compound & case & theory & remark & ionisation energy change ΔIE from the bare film (bulk band-edge reference, two-face average) [eV] \\
\hline
free-standing ZrO2 slab (parent phase: monoclinic P21/c, orientation: (110), cation layers: 8) & 3 × (O → NH) per face per cell, cell area 39 Å² & one-shot HSE06 on r²SCAN+rVV10 orbitals and geometries & not checked against measurements; sensitive to the arrangement of H & -0.66 \\
a free-standing (101) film of 5 cation layers cut from tetragonal (P42/nmc) Hf0.5Zr0.5O2 & indexed on a 3.6 × 3.6 × 5.2 Å cell, Hf and Zr in alternate planes, with 1 HCl taken up on each face per 45 Å² cell & one-shot HSE06 on r²SCAN+rVV10 orbitals and geometries & not checked against measurements; sensitive to the arrangement of H & 0.50 \\